First-principles data

r2SCAN meta-GGA run on a Si vacancy near the interface of SiO2 on the polar faces of 4H-SiC (model 3), 5.8 Å into the 4H-SiC from interface 1, the Si face, (0001), of 4H-SiC against SiO2, at a site bonded to 4 C (remark: one site in one model; the same calculation in HSE06 missed its lab check) finished: transition level above valence band of 4H-SiC (-1/-2) = 2.11 eV, transition level above valence band of 4H-SiC (-2/-3) = 2.56 eV